Ta-Ru-Co-Al compound TaRuCoAl (P4mm), under biaxial strain of +1.5% in the (001) plane by PET-OMAD-S (machine-learned potential) -> E_strain 7.898 meV atom⁻¹, mean in-plane stress (negative in compression) 6.113 GPa
indium gallium aluminum oxide (InGa2AlO6) (R3), +1% biaxial strain in (0001), no Poisson relaxation by MACE-MPA-0 (machine-learned potential) -> E_strain 3.136 meV atom⁻¹, mean in-plane stress (negative in compression) 4.670 GPa
Mg2SSe (P-4m2), +1.6% uniaxial strain along [001], other dimensions held by PBE+D3(BJ) -> E_strain 1.136 meV atom⁻¹, longitudinal stress in uniaxial tension (+) or compression (−) 1.038 GPa
Li2TiMoO6 (R3), +3% biaxial strain in the (11-20) plane, other dimensions held by PET-OMAD-S+D3(BJ) (machine-learned potential) -> E_strain 14.63 meV atom⁻¹, mean in-plane stress (negative in compression) 7.351 GPa
SnSiO4 (P21), +3.6% uniaxial strain along [100], other dimensions held by MACE-MPA-0 (machine-learned potential) -> E_strain 3.749 meV atom⁻¹, longitudinal stress in uniaxial tension (+) or compression (−) 2.151 GPa
Pt3PdGeSi3 (Pm), +3% biaxial strain in (100), no Poisson relaxation by SevenNet-0 (machine-learned potential) -> E_strain 24.82 meV atom⁻¹, mean in-plane stress (negative in compression) 7.738 GPa
PdNiSi2 (Pmc21), +1% uniaxial strain along [001] by DFT (PBEsol) (remark: doubtful) -> E_strain 0.922 meV atom⁻¹
Mn-Fe-Ni compound MnFeNi2 (Pmmm), shear strain of +3.6% between the [010] and [001] directions by MEAM (force field) (remark: not the ground state) -> E_strain 3.671 meV atom⁻¹, shear stress τ 2.816 GPa
In2GaSe2S, sheet, +1.5% uniaxial strain along a shortest lattice vector by CHGNet 0.3.0 (machine-learned potential) -> E_strain 0.371 meV atom⁻¹, uniaxial stress (tension positive) 0.178 N/m
rock-salt aluminum nitride, -3% biaxial strain in (001), no Poisson relaxation by PET-MAD-S 1.6+D3(BJ) (machine-learned potential) -> E_strain 29.70 meV atom⁻¹, mean in-plane stress (negative in compression) -21.44 GPa
ReO3-type tungsten trioxide, [001] axis strained uniaxially by -2% by MACE-MPA-0 (machine-learned potential) -> E_strain 10.22 meV atom⁻¹, longitudinal stress in uniaxial tension (+) or compression (−) -11.74 GPa
In4AsN3 (P-43m), [111] axis strained uniaxially by +0.75% by GFN1-xTB (tight binding) -> E_strain 0.149 meV atom⁻¹, longitudinal stress in uniaxial tension (+) or compression (−) 0.326 GPa
dipotassium sodium hexafluoroaluminate (Fm-3m), under biaxial strain of +1% in the (111) plane by DFT (PBEsol) -> E_strain 0.746 meV atom⁻¹, mean in-plane stress (negative in compression) 0.883 GPa
Ni3Ag2CuSn2 (Pmm2), +3% biaxial strain in the (001) plane by MACE-MPA-0 (machine-learned potential) (remark: doubtful: it relaxed to a cell whose proportions differ from the given one's by over 8%) -> E_strain 1.592 meV atom⁻¹, mean in-plane stress (negative in compression) 0.506 GPa
VSe2, sheet, -1% uniaxial strain along a shortest lattice vector by DFT (PBEsol) (remark: not the ground state) -> E_strain 0.919 meV atom⁻¹, uniaxial stress (tension positive) -0.821 N/m
PbZnSSe (P3m1), [0001] axis strained uniaxially by +1.5% by rev-vdW-DF2 -> E_strain 0.052 meV atom⁻¹, longitudinal stress in uniaxial tension (+) or compression (−) 0.175 GPa